DFT results

At the rev-vdW-DF2//r2SCAN+rVV10 level, the reaction Ge-H* + Ru(tmm)(CO)3 → Ge-Ru(CO)3(tmm·H)* (Ru(tmm)(CO)3 = tricarbonyl(trimethylenemethane)ruthenium) on H-capped germanium (100)-(2×1) surface, one H on each atom of the dimers (lateral cell area: 1.28 nm²) (remark: not checked against measurements) shows a final-state energy with products adsorbed, relative to reactants at infinite separation of -1.06 eV. According to rev-vdW-DF2//r2SCAN+rVV10, the reaction O-[C6H11]* + Hf(NMe2)4 → O-Hf(NMe2)3* + [C6H11]NMe2 (Hf(NMe2)4 = tetrakis(dimethylamido)hafnium) at a full inhibitor layer of 3-hexyne (bound by hexyne + H* → C6H11*; 2.7 per nm²), less one molecule per cell, on amorphous MoO3 with 4.1 OH/nm² (model of the native oxide on Mo) (lateral cell area: 1.46 nm²) (remark: not checked against measurements; from a constrained structure, not a true saddle; its electronic state is in doubt; one patch of a glass that a learned potential made) has a transition-state energy referenced to the reactants at infinite separation of 0.46 eV and an activation barrier relative to the adsorbed state of 1.40 eV. At the rev-vdW-DF2//r2SCAN+rVV10 level, bis(ethylcyclopentadienyl)ruthenium adsorbed on hydroxylated wurtzite ZnO(0001) (5.6 bridging OH/nm²) (lateral cell area: 1.08 nm²) (remark: not checked against measurements; the polar slab has an unscreened field) shows a molecular adsorption energy (negative if bound) of -0.85 eV. According to r2SCAN+rVV10, dicarbonyl(cyclopentadienyl)cobalt adsorbed on a full inhibitor layer of acetic acid (bound by AcOH + OH* → C2H3O2* + H2O; 3.4 per nm²) on amorphous SiO2 surface bearing 4.1 OH groups per nm² (lateral cell area: 1.45 nm²) (remark: not checked against measurements; one patch of a glass that a learned potential made; the slab has a lower form) has a molecular adsorption energy (negative if bound) of -0.69 eV. According to transition-state theory on r2SCAN+rVV10, bis(acetylacetonato)dioxomolybdenum adsorbed on a full inhibitor layer of aniline (bound by aniline → C6H6N* + ½ H2; 2.7 per nm²), less one molecule per cell, on pristine W(110) (surface cell area 1.48 nm², p = 10 Pa) (remark: not checked against measurements; with estimated vibrations) has a log10 of the equilibrium fractional coverage by the intact molecule at 250 °C, ignoring reactions of 0.0. According to transition-state theory on r2SCAN+rVV10, the reaction Ru(EtCp)2 → Ru(EtCp)* + EtCp* (Ru(EtCp)2 = bis(ethylcyclopentadienyl)ruthenium) on pristine Cu(100) (surface cell area 1.01 nm², p = 10 Pa) (remark: this method missed its lab check on sticking probabilities; crowded by its periodic images; with estimated vibrations) has a log10 of the frequency factor for reaction of the adsorbed molecule in s⁻¹ at 250 °C of 12.5 and a common logarithm of the forward reaction rate coefficient (per second, from the adsorbed state) at 250 °C of -3.8. At the transition-state theory on r2SCAN+rVV10 level, the reaction O-H* + HfCpCl3 → O-Hf(C5H5)Cl2* + HCl (HfCpCl3 = trichloro(cyclopentadienyl)hafnium) at a full inhibitor layer of butanethiol (bound by BuSH + OH* → C4H9S* + H2O; 3.3 per nm²), less one molecule per cell, on amorphous HfO2 with 6.7 OH per nm² (1.19 nm² cell, gas at 10 Pa) (remark: not checked against measurements; one patch of a glass that a learned potential made; with estimated vibrations) shows a log10(r_net / s⁻¹) per site at 150 °C, competing reactions neglected of 2.4, a log10(r_net / s⁻¹) per site at 250 °C, competing reactions neglected of 3.9 and a log10(r_net / s⁻¹) per site at 350 °C, competing reactions neglected of 3.6. At the transition-state theory on optB88-vdW//r2SCAN+rVV10 level, the reaction C4H9S* + H2 → BuSH + H* at a full inhibitor layer of butanethiol (bound by BuSH → C4H9S* + ½ H2; 5.4 per nm²) on pristine Pt(111) (surface cell area 1.67 nm², p = 10 Pa) (remark: r2SCAN+rVV10 missed its lab check on layers' densities and losses; a lower path may exist; the loss may only thin the layer; the reference surface relaxed to a lower form) shows a log10(r_net / s⁻¹) per site at 150 °C, competing reactions neglected of -6.7, a log10(r_net / s⁻¹) per site at 250 °C, competing reactions neglected of -4.8, a log10(r_net / s⁻¹) per site at 350 °C, competing reactions neglected of -3.5 and a log10(r_net / s⁻¹) per site at 450 °C, competing reactions neglected of -2.5. At the optB88-vdW//r2SCAN+rVV10 level, RuO4 adsorbed on a full inhibitor layer of 2,2,6,6-tetramethyl-3,5-heptanedione (enol) (bound by Hthd → C11H19O2* + ½ H2; 1.7 per nm²) on bare TiN(100) (1.78 nm² cell) (remark: not checked against measurements; its electronic state is in doubt) shows a molecular adsorption energy (negative if bound) of -6.11 eV. According to rev-vdW-DF2//r2SCAN+rVV10, the reaction Si-H* + GeCl4 → Si-Cl* + GeHCl3 on Si0.5Ge0.5(100)-(2×1), with one H on each dimer atom (1.22 nm² cell) (remark: r2SCAN+rVV10 missed its lab check on barriers; one random arrangement of the alloy) has an activation barrier relative to the adsorbed state of 1.14 eV and a transition-state energy referenced to the reactants at infinite separation of 0.82 eV. According to transition-state theory on ωB97M-V//r2SCAN+rVV10, the reaction Si-H* + Ru(tmm)(CO)3 → Si-Ru(CO)3(tmm·H)* (Ru(tmm)(CO)3 = tricarbonyl(trimethylenemethane)ruthenium) on Si(110) slab with one H adsorbed on each Si atom of the top layer (surface cell area 1.25 nm², p = 10 Pa) (remark: r2SCAN+rVV10 missed its lab check on sticking probabilities; from a constrained structure, not a true saddle; the product can fall back, so it assumes a further step that takes 1 s; with estimated vibrations) has a log10(r_net / s⁻¹) per site at 150 °C, competing reactions neglected of -19.3, a log10(r_net / s⁻¹) per site at 250 °C, competing reactions neglected of -15.6, a log10(r_net / s⁻¹) per site at 350 °C, competing reactions neglected of -14.3 and a log10(r_net / s⁻¹) per site at 450 °C, competing reactions neglected of -14.0. At the transition-state theory on HSE06-D3(BJ)//r2SCAN+rVV10 level, the reaction [C6H6N]* + MoCl5 → Cl* + [C6H6N]MoCl4 at a full inhibitor layer of aniline (bound by aniline + OH* → C6H6N* + H2O; 3.3 per nm²), less one molecule per cell, on hexagonal-phase La2O3(0001) hydroxylated to 10.0 OH groups/nm² (surface cell area 1.20 nm², p = 10 Pa) (remark: not checked against measurements; its electronic state is in doubt; the adsorbed precursor is ionized, so this holds only at about one per cell; the slab has a lower form; the surface has many forms, and lower ones may exist; with estimated vibrations) shows a common logarithm of the forward reaction rate coefficient (per second, from the adsorbed state) at 400 °C of 9.0. At the r2SCAN+rVV10 level, tricarbonyl(trimethylenemethane)ruthenium adsorbed on a full inhibitor layer of pivalic acid (bound by tBuCOOH + NH2* → C5H9O2* + NH3; 3.4 per nm²) on amorphous Si3N4 with surface densities of 4.3 NH2 and 4.3 NH per nm² (lateral cell area: 1.16 nm²) (remark: one patch of a glass that a learned potential made; the slab has a lower form) shows a closest O···H contact, O of the molecule to H of an inhibitor of 2.61 Å and a Δz of the precursor's Ru from the undisturbed layer's top heavy atom, positive above it of 2.5 Å. At the RPBE//r2SCAN+rVV10 level, the reaction MoOF4 → MoF4* + O* on bare TaN(100), cubic phase, distorted (lateral cell area: 1.54 nm²) (remark: r2SCAN+rVV10 missed its lab check on barriers; a lower path may exist; a structure isn't fully relaxed; its electronic state is in doubt; the ideal slab's distortion is peculiar to this cell) shows an activation barrier relative to the adsorbed state of 1.28 eV and a transition-state energy referenced to the reactants at infinite separation of -2.80 eV. At the HSE06-D3(BJ)//r2SCAN+rVV10 level, the reaction MoH(C5H5)2* + H2 → MoH2(C5H5)2* + H* (with that H on an atom that held the fragment, and then MoC10H12 leaves to the gas) on amorphous Ta2O5 carrying chemisorbed O-MoH(C5H5)2* (from MoCp2H2 + O-H*, H2 eliminated), 4.7 OH per nm² (lateral cell area: 1.27 nm²) (remark: not checked against measurements; a lower path may exist; one patch of a glass that a learned potential made; the precursor's own reaction is doubtful; the slab has a lower form) shows an activation barrier relative to the adsorbed state of 1.09 eV and a transition-state energy referenced to the reactants at infinite separation of 0.98 eV. At the transition-state theory on optB88-vdW//r2SCAN+rVV10 level, the reaction Co(iPr-amd)2 → Co(iPr-amd)* + iPr-amd* (Co(iPr-amd)2 = bis(N,N'-diisopropylacetamidinato)cobalt) on bare Ru(0001) (1.57 nm² cell, gas at 10 Pa) (remark: r2SCAN+rVV10 missed its lab check on sticking probabilities; a higher saddle may lie on the way; crowded by its periodic images; the adsorbed molecule has a nearly broken bond; with estimated vibrations) shows a common logarithm of the forward reaction rate coefficient (per second, from the adsorbed state) at 250 °C of 12.6.